Within TASK on r2SCAN geometries, 1.56 at.% V-substituted Si (Fd-3m, impurity density 7.7×10²⁰ cm⁻³) (periodic charge-neutral doping, pristine r2SCAN lattice constants, SOC not included) (remark: not checked against measurements; its carriers are neither clearly free nor bound; the valence band edge is ill-defined) is found to have a mean energy of the minority-spin V d level in the conduction band above the valence band edge of 2.78 eV, a lower edge of the minority-spin V d resonance in the conduction band relative to the valence band maximum of 2.34 eV, a maximum energy of the minority-spin V d level within the conduction band above the VBM of 3.18 eV, an electron filling of the minority-spin vanadium d level within the conduction band of 0.0 % and a percentage of the minority-spin V d level in the conduction band residing on the V atom of 32 %.